compound  symmetry  functional  remark  result
magnesium hafnate(112̄0)  R3c  band alignment (HSE06, as a correction to r2SCAN+rVV10)  about 0.4 eV less on a face of like energy  HSE06 minimum band offset relative to rutile TiO₂ 0.07 eV; energy barrier for hole transfer from rutile-phase TiO₂ calculated with HSE06 0.07 eV
Te₂SO₇(010)  Pmn2₁  band alignment (HSE06, as a correction to r2SCAN+rVV10)  -  HSE06 minimum band offset relative to rutile TiO₂ 0.78 eV; energy barrier for hole transfer from rutile-phase TiO₂ calculated with HSE06 0.86 eV; ΔE_c vs rutile TiO₂ (HSE06, most stable face) 0.78 eV